Simulation summary

Within ωB97M-V//ωB97X-D3(BJ), loss of H⁺ from gas-phase SbH2⁺ leaving neutral SbH (remark: not checked against measurements) is found to have a dissociation energy at 0 K of 7.45 eV.

Within ωB97X-D3(BJ), gaseous Si(NMe2)3(OiPr)⁺ (doublet, cation of: tris(dimethylamino)(isopropoxy)silane) is found to have a stockholder (Hirshfeld) charge on Si of 0.52 e, a minimum Hirshfeld charge of any NMe2 ligand of 0.02 e, a maximum dimethylamido ligand charge (Hirshfeld) of 0.31 e, a total Hirshfeld charge of the OCH(CH₃)₂ fragment of -0.03 e, a Hirshfeld spin population on the Si atom of 0.01 and a lowest integrated Hirshfeld spin density on a dimethylamido (NMe2) ligand of 0.00.

the gas-phase ligand exchange IrCp(CO)2 + AlH3 → IrH(CO)2 + AlH2Cp was studied in ωB97X-D3(BJ), where its d(Ir–H) of the new bond in the first product equals 1.54 Å, its Mayer's bond order for the new iridium-hydrogen bond in the first-listed product equals 0.97, its first product's Hirshfeld charge on iridium equals -0.01 e, its Al-C distance (new bond, second product) equals 2.23 Å, its Mayer bond order of the new Al-C bond in the second product equals 1.88 and its charge on the aluminum centre in the second product by Hirshfeld partitioning equals 0.40 e.

An In atom (neighbours O at 2.08, 2.14, 2.26 and 2.26 Å; H at 1.76 Å; nearest metal In at 3.26 Å; 1.76 Å from the defect) at interstitial H (charge -1; as H on metal; nearest metals In at 1.8 Å, In at 2.1 Å, Ga at 2.9 Å, In at 3.6 Å and In at 3.7 Å) in amorphous InGaZnO_x (In/Ga/Zn molar ratio 10/1/1) was studied in HSE06 on r2SCAN geometries (remark: such values missed their lab check, which had only other elements; a learned potential made the glass; usually not the lowest form at this charge), where its nuclear quadrupole interaction constant C_Q(¹¹⁵In) equals -403 MHz and its quadrupole asymmetry parameter η equals 0.62.

Within r2SCAN, a substitutional Be impurity at the Hf site (Be_{Hf}) in monoclinic HfO2 (P21/c, no. 14) (overall spin moment 0 μB when the defect charge is 0, 1 μB when it is -1, metastable arrangement when it is -1) (remark: it has rearranged away from the named sites; the same atoms are lower as another defect; one charge is never the lowest (negative U); the carrier changes its orbital on the way; one vibration describes it poorly; from an extrapolated curve; such barriers missed their lab check, and real ones can be far lower) is found to have a height of the crossing point above the initial-state minimum in the configuration coordinate diagram, electron capture at q = 0 of 0.01 eV and a Marcus barrier height for electron trapping at the defect with charge 0 of 0.04 eV.

The reaction [C2H3O2]* + Ru(cymene)(chd) → [C2H3O2]Ru(cymene)* + chd (Ru(cymene)(chd) = (1,3-cyclohexadiene)(p-cymene)ruthenium) at a full inhibitor layer of acetic acid (bound by AcOH + NH2* → C2H3O2* + NH3; 4.3 per nm²), less one molecule per cell, on a-Si3N4 slab terminated by NH2 (4.3 nm⁻²) and NH (4.3 nm⁻²) (1.16 nm² slab cell, gas phase at 10 Pa) was studied in transition-state theory on rev-vdW-DF2//r2SCAN+rVV10 (remark: not checked against measurements; from a constrained structure, not a true saddle; its edge-sharing tetrahedra may be unusually reactive; one patch of a glass that a learned potential made; the slab has a lower form; the true top may be higher; with estimated vibrations), where its log10 k_fwd (k_fwd in s⁻¹, adsorbed reactant) at 250 °C equals -16.3.

Within B2GP-PLYP-D3(BJ)//ωB97X-D3(BJ), the appearance of I⁺ from gaseous CBrI2 under electron impact (co-products: CBrI + 2 e⁻) (remark: not checked against measurements) is found to have a 0 K thermochemical limit for the reaction of 12.18 eV.

Within ωB97X-D3(BJ), gaseous TeO(OH)⁺ (singlet, cation of: hydroxooxotellurium) is found to have a center-to-ligand d_min(Te–O) of 1.740 Å, a max. central atom-ligand distance d(Te-O) of 1.857 Å and an O-Te-O bond angle of 105 degrees.

The reaction Mo(CO)6 → Mo(CO)5* + CO* at a full inhibitor layer of ethanethiol (bound by EtSH → C2H5S* + ½ H2; 5.9 per nm²), less one molecule per cell, on bare Mo(110) (1.54 nm² cell) was studied in rev-vdW-DF2//r2SCAN+rVV10 (remark: not checked against measurements; the inhibitors move aside, over an unknown barrier), where its reaction energy to the adsorbed products, relative to the separated reactants equals -1.29 eV.

Within r2SCAN-D4//PBE0-D3(BJ), the gas-phase reaction TiCp2(OMe)2 → TiCp2(OMe) + OMe (remark: not checked against measurements) is found to have a bond strength as the dissociation enthalpy at T = 298 K of 285.5 kJ mol⁻¹.

Within ωB97M(2)//PBE0-D3(BJ), the gas-phase reaction AlHMe2 + NH3 → AlHMe(NH2) + CH4 (remark: not checked against measurements) is found to have a reaction enthalpy at 298 K of -102.9 kJ mol⁻¹.

Within ωB97M-V/SMD//B3LYP-D4, the cleavage of the Si–C bond in Si(CH2SiH3)(OH)2-CH2SiH3 (model cluster for SiC or SiCO) by aqueous F⁻ (with 3 extra explicit water molecules and 1 M etchant, via an associative route) (remark: this method missed its lab check) is found to have a ΔE_elec of the reactant complex vs. separated reactants of -54.2 kJ mol⁻¹, a ΔE_elec of TS1 (Si-F formation) vs. separated reactants of -16.4 kJ mol⁻¹, an electronic energy of INT (adduct) relative to infinitely separated reactants of -26.6 kJ mol⁻¹, a ΔE(TS2, Si–C cleavage + H transfer) vs. separated reactants of 74.6 kJ mol⁻¹ and an E_elec(PC) rel. to isolated reactants of -118.4 kJ mol⁻¹.

Within LAK with a full core hole on r2SCAN geometries, an O atom (of a hydroxyl; neighbours In at 2.14 Å (which has 4 O), In at 2.25 Å (6 O), In at 2.40 Å (6 O); H at 0.990 Å; 0.99 Å from the defect) at interstitial H (charge +1; as a hydroxyl; nearest metals In at 2.6 Å, In at 2.7 Å, In at 2.8 Å, Ga at 2.8 Å and In at 3.0 Å) in amorphous InGaZnO_x (In/Ga/Zn molar ratio 3/1/1) (remark: such values missed their lab check; a learned potential made the glass) is found to have an O K-edge XAS onset shift vs. the same atom in the defect-free structure of 2.16 eV and an O K-edge XAS centroid shift vs. the same atom in the defect-free structure of 1.01 eV.

YHg3 (P63/mmc, no. 194) (r²SCAN geometry) was studied in LAK + Boltzmann transport with a constant mean free path (remark: not checked against measurements), where its transverse ordinary magnetoresistance Δρ/ρ0 (three-axis mean, B × mean free path = 100 T·nm) equals 2.4 %, its transverse ordinary magnetoresistance Δρ/ρ0 (three-axis mean, B × mean free path = 1000 T·nm) equals 63 %, its orbital magnetoresistance with field parallel to current (average of three axes, B times mean free path = 100 T nm) equals 1.1 % and its orbital magnetoresistance with field parallel to current (average of three axes, B times mean free path = 1000 T nm) equals 20 %.

Within HSE06-D3(BJ)//r2SCAN+rVV10, the etch step F2(g) → F (on its neighbour Si and a further Si) + F (on its neighbour Si), with the surface's Si-Si parted (the first reaction of F2 near the Ge-Si dimer bond of (*Si)2(*SiF)GeF) on Si0.5Ge0.5(100)-(2×1), with one F on each dimer atom (at a site where one Ge atom starts bonded to F at 1.74, Si at 2.40, Si at 2.41, Si at 2.46 Å, 1.22 nm² cell) (remark: r2SCAN+rVV10 missed its lab check on barriers; another bond may react more easily; one random arrangement of the alloy; the saddle may be that of another motion) is found to have an intrinsic barrier from the adsorbed state of 0.08 eV, a transition-state energy relative to the separated reactants of 0.06 eV, a reverse activation energy of 6.08 eV and a maximum energy climb along the reaction path, from any state to a later one of 0.08 eV.

the gas-phase ion-pair formation e⁻ + P(CF3)3 → P(CF3)2⁻ + CF3⁺ + e⁻ was studied in ωB97M-V//ωB97X-D3(BJ) (remark: not checked against measurements), where its 0 K thermochemical limit for the reaction equals 9.12 eV.